First-principles data

- hydroxylated wurtzite ZnO(10-10), with 3.0 terminal OH, 3.0 bridging OH and 3.0 H2O per nm² of surface, C atom (in C4H10AlO; bonded to 3 H and C; one of 2 alike) of the adsorbed product of the step O-H* + AlMe2(OiPr) → O-AlMe(OiPr)* + CH4, θ = 0.75 nm⁻²: r2SCAN+rVV10 (remark: the product may have lower forms) carbon–hydrogen bond length 1.09 angstrom, d(C–C) 1.52 angstrom, Δz above the uppermost heavy atom of the adsorbate-free surface 2.0 angstrom
- hydroxylated monoclinic HfO2(-111), with 2.3 terminal OH and 2.3 bridging OH per nm², C atom (bonded to 2 H, N and C; one of 2 alike) of intact adsorbed SiH3(NEt2), coverage 0.76 per nm²: r2SCAN+rVV10 carbon–hydrogen bond length 1.09 angstrom, carbon–nitrogen bond length 1.49 angstrom, d(C–C) 1.52 angstrom, Δz above the uppermost heavy atom of the adsorbate-free surface 1.2 angstrom
- bare TiN(100), C atom (in C9H21O3Ti; bonded to 3 H and C; one of 6 alike) of the adsorbed product of the step Ti(OiPr)4 → Ti(OiPr)3* + OiPr*, coverage 0.86 per nm²: r2SCAN+rVV10 (remark: not fully relaxed in its magnetic state; the product may have lower forms) carbon–hydrogen bond length 1.09 angstrom, d(C–C) 1.52 angstrom, Δz above the uppermost heavy atom of the adsorbate-free surface 3.4 angstrom
- hydroxylated bixbyite In2O3(111) surface with 3.4 bridging OH groups per nm², C atom (bonded to H and 2 O, and to O of the surface) of intact adsorbed HCOOH, θ = 0.56 nm⁻²: r2SCAN+rVV10 (remark: at best metastable, as a reacted form is lower) carbon–hydrogen bond length 1.10 angstrom, C-O bond length (min) 1.34 angstrom, largest bond length d(C–O) 1.45 angstrom, carbon–oxygen bond distance to the surface 1.42 angstrom, Δz above the uppermost heavy atom of the adsorbate-free surface 0.6 angstrom